Simulation summary

gaseous NbCl4(OH) was studied in PBE0-D3(BJ), where its magnitude of the dipole moment equals 1.42 D, its HOMO level equals -9.04 eV, its computed HOMO-LUMO separation equals 4.93 eV, its zero-point vibrational energy equals 49.1 kJ/mol, its S°(298 K) equals 406 J/(mol K) and its strongest IR band position (harmonic) equals 614 cm^-1.